Calculated properties

compound	space group	case	method	remark	formation energy E_f [eV]
InGa4AlSb6	Pm, monoclinic	V_Ga^{0} (site 2 of 4), vs. pure elements, 24 atoms/cell	r²SCAN	doubtful	2.42
Ti2AlSn	P4/mmm, tetragonal	Al_i^{0}, vs. pure elements, 32 atoms/cell	HSE06	doubtful: it includes the strain energy of another functional's geometry	3.50